First-principles data

Crystal & Symmetry & Case & Method & Remark & Result \\
\hline
unsupported 6-cation-layer HfO₂ (101) slab cleaved from the tetragonal P42/nmc phase & - & indexed on a 3.6 × 3.6 × 5.2 Å cell, bare, doped with 1 Ba for Hf and 1 O vacancy per 45 Å² cell, dopants in the outermost cation layer & one-shot HSE06 on r²SCAN+rVV10 orbitals and geometries & not checked against measurements; the doped film is only metastable & solution energy (taking up rock-salt BaO and giving off monoclinic HfO2) -2.137 eV per Ba \\
the gas-phase dissociative electron attachment e⁻ + YI2(OH) → YI2⁻ + OH & - & - & CCSD(T)//ωB97X-D3(BJ) & not checked against measurements & 0 K thermochemical threshold energy 3.85 eV \\
Si(100)-(2×1) passivated with one F per dimer atom (two per dimer) & - & etch step F(g) → F (on its neighbour Si), with the surface's Si-Si parted (the first reaction of F• near the Si-Si back bond of (*Si)2SiF2; once the site has reacted with 1 F2), 1.18 nm² cell & r²SCAN+rVV10 & - & ZPE(product) − ZPE(separated reactants) 0.05 eV \\
one In atom on free-standing monolayer 1T-HfSe2 with two Se vacancies, one in each face and as close as they can be & - & - & rev-vdW-DF2 on r²SCAN+rVV10 geometries & the same calculation in r2SCAN+rVV10 missed its lab check; the empty opening is metastable & E_ads at the most favorable site, referenced to the isolated atom, positive for binding 2.27 eV; energy of the most strongly bound site measured from the adatom state on the pristine sheet -0.07 eV \\
zinc blende SiC & - & potassium atom occupying a carbon lattice site & DD-RSH-CAM & this charge state isn't settled & nearest-neighbor K-Si distance (charge state +1) 2.64 Å; off-centre displacement of the K atom at charge +1 0.02 Å; nearest-neighbor K-Si distance (charge state 0) 2.67 Å; off-centre displacement of the K atom at charge 0 0.03 Å \\
isolated Ru adatom on Cu(100) with 25% Zr in the top layer & - & - & r²SCAN+rVV10 & a lower site may have been missed; the adatom is metastable, as it's lower once it enters or rearranges the surface; probably depends on the cell's size; the added element's arrangement is assumed & closest Zr separation at the energetically most favourable adsorption site 2.19 Å; adatom z coordinate at its ground-state site, with the clean surface's topmost atom at z = 0 1.20 Å; Bader partial charge at the energetically preferred site -0.58 e; adatom local spin magnetic moment, magnitude, by Hirshfeld analysis at the energetically most favorable site 0.00 Bohr magnetons \\
VN & No. 187 & cobalt diffusion via vacancies, on N's site, paired with a vacancy of N, rich limits set by the pure elements or spontaneous vacancies, ignoring other compounds & r2SCAN & this method missed its lab check; an upper bound; a lower path may be missing; diffusion in real samples may be far faster & V-rich activation energy for diffusion via equilibrium vacancies 3.56 eV; N-rich activation energy for diffusion via equilibrium vacancies 6.27 eV \\
bare C54-TiSi2(001) & - & reaction MoCl5 → MoCl4* + Cl* at a full inhibitor layer of butylphosphonic acid (bound by BuPO3H2 → PC4H10O3* + H*; 3.8 per nm²), less one molecule per cell,, 1.57 nm² cell, gas at 10 Pa & transition-state theory on r²SCAN+rVV10 & not checked against measurements; an unconfirmed saddle; other bonds change too; the adsorbed precursor is ionized, so this holds only at about one per cell; the slab has a lower form; with estimated vibrations & log₁₀ of the net reaction rate per surface site (s⁻¹) at 250 °C, side reactions ignored 4.1; log₁₀ of the net reaction rate per surface site (s⁻¹) at 400 °C, side reactions ignored 4.1; log₁₀ of the net reaction rate per surface site (s⁻¹) at 550 °C, side reactions ignored 4.0 \\
the gas-phase reaction TiH(OtBu)3 → Ti(OtBu)2 + tBuOH & - & - & r²SCAN-D4//PBE0-D3(BJ) & not checked against measurements & ΔH(298 K) of reaction 304.0 kJ mol⁻¹ \\
Li₂CdPb & No. 225 & r2SCAN structure & LAK + Boltzmann transport with a constant mean free path & the same calculation in r2SCAN missed its lab check; the mean Hall coefficient's sign depends on the scattering that is assumed & ordinary low-field Hall coefficient RH at 295 K (negative for electrons) 1.07 ×10⁻¹⁰ m³/C \\
gas-phase silylation MoO2(acac)2 + Si2H6 → MoO2(SiH3)(acac) + SiH3OC(CH3)(CHC(CH3)(O)) & - & acac: acetylacetonate & transition-state theory with Eckart tunneling on PBE0-D3(BJ)//ωB97X-D3(BJ) & not checked against measurements; part of the path wasn't followed, so the barrier may be higher & log10(k∞/cm³ molecule⁻¹ s⁻¹) at 100 °C -39.3; log10(k∞/cm³ molecule⁻¹ s⁻¹) at 200 °C -34.3; log10(k∞/cm³ molecule⁻¹ s⁻¹) at 300 °C -31.0; log10(k∞/cm³ molecule⁻¹ s⁻¹) at 400 °C -28.7 \\
a-InGaZnO₄ (cooling rate 270 K/ps) & - & O atom (bonded to 2 In and 1 Ga; 3.27 Å from the defect) at interstitial H (charge +1; as a hydroxyl; nearest metals Ga at 2.4 Å, Ga at 2.6 Å, In at 2.7 Å, In at 2.8 Å and Ga at 2.9 Å) & r2SCAN & not checked against measurements; a learned potential made the glass; without the cell's charged background, about 0.2 eV higher per unit of positive charge; with the core hole its sign may differ & O 1s XPS binding energy shift (initial-state approximation) referenced to the mean of all O sites in the defect-free film 0.16 eV; initial-state O 1s core-level shift (CLS) from the same atom's binding energy in the pristine structure 0.19 eV \\
the reaction SiBr2CH3* → SiBrCH3* + Br* on Si-terminated Mo3Si(110) & - & - & harmonic transition-state theory on r²SCAN+rVV10//rev-vdW-DF2 & the same calculation in rev-vdW-DF2 missed its lab check on barriers & log10 of the forward rate coefficient in s⁻¹ at 200 °C 10.4; log10 of the forward rate coefficient in s⁻¹ at 300 °C 10.9; log10 of the forward rate coefficient in s⁻¹ at 400 °C 11.2; log10(k_rev/s⁻¹) at 300 °C, per site at unit coverages 10.4 \\
the gas-phase ion-pair formation e⁻ + MoCp(CO)2 → MoCp(CO)⁻ + CO⁺ + e⁻ & - & - & r²SCAN-D4//ωB97X-D3(BJ) & not checked against measurements; a ground state's spin is unsure & 0 K thermochemical threshold energy 15.30 eV \\
wurtzite AlN with Y on 33.3% of the cation sites & - & (0001) film at 0% biaxial strain, one quasi-random Al32Y16N48 cell, single domain & LDA & not checked against measurements & e33 2.31 C/m2; e31 -0.86 C/m2; e15 -0.44 C/m2; substrate-clamped piezoelectric coefficient (e31,f) -2.21 C/m2 \\
In-Ga-O in the amorphous phase (In:Ga at. ratio 1:1) & - & O atom (bonded to 4 In and 1 Ga; 2.96 Å from the defect) at interstitial H (charge -1; as H on metal; nearest metals Ga at 1.6 Å, In at 1.8 Å, Ga at 3.3 Å, In at 3.3 Å and In at 3.5 Å) & LAK on r²SCAN geometries & such values missed their lab check; a learned potential made the glass; usually not the lowest form at this charge; includes a lasting rearrangement of the glass; the sign means little, as η is near 1 & electric quadrupole coupling constant C_Q of the O-17 nucleus 1.80 MHz \\